DFT results

bare Ru(0001) versus hydroxylated monoclinic ZrO2(-111), with 4.5 bridging OH per nm², initial uptake of tricarbonyl(trimethylenemethane)ruthenium after the inhibitor (dimethylamino)trimethylsilane (100 Pa; a layer with a one-molecule gap in each cell wherever it stays), precursor at 10 Pa by transition-state theory on rev-vdW-DF2//r2SCAN+rVV10 (no better than guessing on published processes) (remark: this method missed its lab check on sticking probabilities; first steps on ideal surfaces, not a film's selectivity; the limits are for a further step that takes 1 s or no time; this approach missed its lab check on selectivity; uptake on Ru(0001) may be too high) → lower limit of log10 of the uptake rate on Ru(0001) over that on ZrO2 (150 °C) 13.5, upper limit of log10 of the uptake rate on Ru(0001) over that on ZrO2 (150 °C) 20.9